Calculated properties

We ran r2SCAN+rVV10//rev-vdW-DF2 on the reaction Ir(acac)(CO)2* → Ir(CH3C(O)CC(CH3)O)(CO)2* + H* on Ir(111) precovered with 5.0 O per nm² (1.61 nm² cell, acac: acetylacetonate) (remark: the same calculation in rev-vdW-DF2 missed its lab check on clean surfaces' barriers) and found that its transition-state energy relative to the adsorbed reactant is 1.27 eV, its reverse activation barrier from the separately adsorbed products is 1.54 eV and its ETS − E(gas-phase reactant) is -1.84 eV.
When an O atom (bonded to 3 Ga; 3.72 Å from the defect) at an O vacancy holding two H (charge +2; as one H on metal and a hydroxyl; the missing O was bonded to 3 Ga; nearest metals Ga at 1.8 Å, Ga at 1.9 Å, Ga at 2.2 Å, Ga at 2.8 Å and Ga at 2.9 Å) in am-Ga2O3 is calculated with HSE06 on r2SCAN geometries (remark: such values missed their lab check; a learned potential made the glass), the ¹⁷O quadrupole coupling C_Q (eQV_zz/h) is 5.02 MHz.